First-principles data

At the DD-PBE0 level, interstitial O in amorphous In-Ga-Zn oxide (In:Ga:Zn = 1:3:2) (at a site where it rests at charge 0 as a peroxide ion, with O bonded to Ga at 1.87 Å, Zn at 2.05 Å, and O bonded to Zn at 2.07 Å, In at 2.14 Å) (remark: a learned potential made the glass; not checked against measurements, and a related check on crystals missed; a single hole may be bound too weakly; one site in one model; a lower form of another sort isn't counted) shows a (0/-) charge transition level below the CBM of 1.02 eV, a (-/2-) charge transition level below the CBM of 2.30 eV, a (0/-) charge transition level above the VBM of 3.06 eV and a (-/2-) charge transition level above the VBM of 1.78 eV.